DFT results

With HSE06 (partly with r2SCAN force constants) + T-matrix and Boltzmann transport, we obtain for a chromium-on-zinc substitution in ZnO (defect charge +1, spin moment 3 μ_B, concentration 1·10²⁰ cm⁻³, neglecting scattering by free electrons and holes) (remark: the same calculation in r2SCAN missed its lab check on dopants that give free carriers; the defect's scattering is probably a little low; leaves out scattering by the defect's spin or reorientation) a mode-averaged phonon-defect scattering rate at ν = 1.5 THz of 8.8 ns⁻¹, a mode-averaged phonon-defect scattering rate at ν = 2 THz of 30 ns⁻¹, a mode-averaged phonon-defect scattering rate at ν = 3 THz of 29 ns⁻¹ and a mode-averaged phonon-defect scattering rate at ν = 4 THz of 19 ns⁻¹.